Within HSE, half-Heusler LiAlSi is found to have a computed E_gap of 0.49 eV.

Experimentally, Al4C3 (R-3m) at ambient pressure has a band gap of 3.0 eV (approximate value). Within GGA-PBEsol, rhombohedral Al4C3 (external pressure of 2 GPa) is found to have a computed E_gap of 1.23 eV.

As measured, MgSe (zincblende, F-43m) has a band gap of 4.0 eV. wurtzite MgSe was studied in PBE0, where its computed E_gap equals 4.15 eV.

Experiment gives unstrained ZnO (zinc blende, F-43m) a band gap of 3.27 eV. B3 ZnO (+2.4% biaxial (001) strain at constant perpendicular cell length) was studied in HSE06@PBE, where its computed E_gap equals 2.29 eV.

In experiments on unstrained AlP (F-43m), the band gap is 2.5 eV (0 K). zincblende AlP (under biaxial strain of +3% in the (001) plane) was studied in HSE06@PBE, where its computed E_gap equals 1.96 eV.

ordered Hf0.75Zr0.25N (space group Pm-3m, #221) was studied in HSE, where its computed E_gap equals 0.00 eV.

Within optB88-vdW, matlockite-type BaFCl (space group P4/nmm, #129) (external pressure of 3 GPa) is found to have a computed E_gap of 5.29 eV.

In experiments on ZnS0.5Te0.5 (alloy), the band gap is 2.36 eV. Within HSE06@PBE, Zn2STe (space group R3m) is found to have a computed E_gap of 1.11 eV.

antifluorite Na2Se (space group Fm-3m, #225) was studied in LDA, where its computed E_gap equals 2.11 eV.

Experiment gives PtS (P42/mmc) at ambient pressure a band gap of 0.64 eV (thermal gap). tetragonal PtS (external pressure of 7.5 GPa) was studied in GW (G0W0 from PBE), where its computed E_gap equals 0.82 eV.

Within r²SCAN, ordered Sc0.5In0.5N (space group P-4m2, #115) is found to have a computed E_gap of 1.67 eV.

Experiment gives BP (adamantine, F-43m) at ambient pressure a band gap of 2.0 eV (300 K). Within GW (G0W0 from PBE), zincblende BP (space group F-43m, #216) (external pressure of 10 GPa) is found to have a computed E_gap of 1.83 eV.

Within GGA-PBEsol, ordered Ge0.25Si0.75 (space group P-4m2, #115) (under biaxial strain of +3.6% in the (110) plane) is found to have a computed E_gap of 0.00 eV.

MgGeSe3 (space group R-3, #148) was studied in SCAN (remark: doubtful: the gap is so narrow that the bands may be crossed or inverted), where its computed E_gap equals 0.13 eV.

Within GW (G0W0 from PBE), RbO3Cl (space group R3m, #160) is found to have a computed E_gap of 8.61 eV.

Within PBE0@PBE, ordered LiI0.125Cl0.875 (space group Fm-3m, #225) is found to have a computed E_gap of 6.87 eV.